Simulation summary

r²SCAN gives a Ga atom (bonded to 5 O; 3.26 Å from the defect) at interstitial H (charge -1; as H on metal; nearest metals Ga at 1.6 Å, In at 2.1 Å, Ga at 3.0 Å, Ga at 3.0 Å and Ga at 3.3 Å) in amorphous indium-gallium oxide (1:5 In:Ga) (remark: such values missed their lab check; a learned potential made the glass; usually not the lowest form at this charge) a ⁷¹Ga quadrupolar coupling constant C_Q of -10.2 MHz and an EFG tensor asymmetry of 0.86.
a mean-field microkinetic model on RPBE//rev-vdW-DF2 (worse than guessing on published processes) gives CoCl2/Si2Cl6/H2 thermal ALD of CoSi2 (dosed in that order) on Co/Si-terminated CoSi2(110) (doses: 10 Pa for 2 s then 100 Pa for 10 s then 100 Pa for 10 s, with 5 s purges) (remark: this model missed its lab check; growth may be false or begin too cold, as the functionals may put it too far downhill; growth from the precursor alone may be false; some by-products' volatility is assumed; no growth of CoSi2) a net Co growth per cycle at 100 °C of 0.0098 atoms/nm², a net Si growth per cycle at 100 °C of 0.00 atoms/nm², a net Co growth per cycle at 200 °C of 0.0076 atoms/nm², a net Si growth per cycle at 200 °C of 0.00 atoms/nm², a net Co growth per cycle at 300 °C of 0.013 atoms/nm² and a net Si growth per cycle at 300 °C of 0.00 atoms/nm².
r²SCAN gives an O atom (bonded to 3 In and 1 Zn; 3.24 Å from the defect) at an O vacancy (charge +2; the missing O was bonded to 2 In and 2 Zn; nearest metals Zn at 2.2 Å, In at 2.2 Å, Zn at 2.6 Å, In at 2.6 Å and Ga at 3.3 Å) in a-In–Ga–Zn–O with cation ratio In:Ga:Zn = 5:1:6 (remark: such values missed their lab check; a learned potential made the glass) a ¹⁷O quadrupolar coupling constant C_Q of 3.80 MHz and an EFG tensor asymmetry of 0.34.
HISS gives an As dangling bond (one As, one Ga, one In back-bond) with O replacing the As, near the Al2O3/As-terminated In0.5Ga0.5As(001) interface (1.3 Å into the In0.5Ga0.5As from interface 2, the lower As-terminated (001) face of In0.5Ga0.5As against Al2O3) (remark: one site in one model; shallow levels aren't counted; the defect moves or rebonds away from this site) a stable charge state at the VBM of In0.5Ga0.5As of 0.00 e and a thermodynamically stable charge state at EF = E_CBM in In0.5Ga0.5As of -2 e.